Calculated properties

Compound  Symmetry  Functional  Volume [Å³/atom]
Li4CoCr3O8  P2/m  r2SCAN+U  8.5
Na₂Fe₂SeS₃  P2₁  DFT-r2SCAN  23.9
Cu2CdSnTe4  Pmn21  r2SCAN+rVV10  29.7
Li2Hg3ZnO4  Pmm2  DFT-r2SCAN  16.6